Computed values

Sr₂PtNiO₆ [R3̄], -1.5% biaxial (112̄0) strain at constant perpendicular cell length / DFT (r2SCAN) / mean distance to the nearest neighbour 2.019 Å / shortest distance from O to its first shell of neighbours 1.903 Å / longest distance from O to its first shell of neighbours 2.009 Å
Ruddlesden–Popper Sr₃Ti₂O₇, (110) in-plane biaxial strain of -1.5% / DFT (r2SCAN) / calculated smallest direct gap 2.636 eV
Zr₂V₂S₇Se [Cm] / hybrid DFT (HSE06) / net moment 0.2 μB/atom
ordered Ta₀.₇₅Nb₀.₂₅Ru [I4/mmm], under uniaxial strain of +1.6% in the [110] direction / DFT (r2SCAN) / volume 16 Å³/atom
Pt₃AuZn₄ [P4/mmm] / DFT (r2SCAN) / calculated band gap 0.0 eV
Cs₂BaCdAs₂ [C2] / hybrid DFT (HSE06) / volume 40 Å³/atom
MnNiAl₂ [P4/mmm] / SevenNet-0 (machine-learned potential) (remark: without LO-TO splitting) / top optical phonon 323 cm-1
HfTi₂SiO₈ [Immm] / SevenNet-0+D3(BJ) (machine-learned potential) / energy of formation -3.1 eV/atom
NiAg3O6 [Cmmm] / DFT (PBEsol) / density of states within about 0.2 eV of the Fermi level 0.745 states/eV per atom
SnPbCd₂Br₄I₄ [P1̄], (100) in-plane biaxial strain of +1.5% / hybrid DFT (HSE06) / calculated band gap 2.9 eV
ordered Ta₀.₅Nb₀.₅Al₃ [Cmmm] / LAK (remark: doubtful: it includes the strain energy of another functional's geometry) / energy of formation -0.4 eV/atom
Ba2TaGeO6 [P4/mmm] / optB86b-vdW (remark: doubtful: it includes the strain energy of another functional's geometry) / energy of formation -2.8 eV/atom
EuCuSF [P4/nmm], [001] axis strained by +2%, remaining dimensions unchanged / DFT (PBEsol) / mean distance to the nearest neighbour 2.426 Å / shortest distance from S to its first shell of neighbours 2.396 Å / longest distance from S to its first shell of neighbours 2.396 Å
YClAt2 [R3m] / rev-vdW-DF2 / energy of formation -1.6 eV/atom
Rb2SrCdBi2 [P-4m2] / r2SCAN+D4+SOC / volume 41 Å³/atom
GdAgOTe [P4/nmm] / DFT (r2SCAN) / volume 21 Å³/atom